When monoclinic Al(SO₄)(OH) (C2/c) is calculated with r2SCAN meta-GGA, the ρ_calc is 3.03 g/cm^3, the formation energy with respect to competing phases is -18 meV atom⁻¹ and the cohesion energy is 4.88 eV per atom.
When tetragonal CsCrF₃ (cesium chromium fluoride) (I4/mcm) is calculated with r2SCAN+rVV10, the ρ_calc is 4.92 g/cm^3, the formation energy with respect to competing phases is 56 meV atom⁻¹ and the cohesion energy is 4.36 eV per atom.
We ran r2SCAN+U on orthorhombic FeGaIrO₆ (iron gallium iridium oxide) (Cmmm) and found that its ρ_calc is 7.37 g/cm^3, its formation energy with respect to competing phases is 36 meV atom⁻¹ and its D(EF) is 0.30 per eV per atom.
We ran r2SCAN+rVV10 on rhombohedral SrCaN (strontium calcium nitride) (R3m) and found that its ρ_calc is 2.98 g/cm^3, its formation energy with respect to competing phases is 19 meV atom⁻¹, its cohesion energy is 3.79 eV per atom and its D(EF) is 0.28 per eV per atom.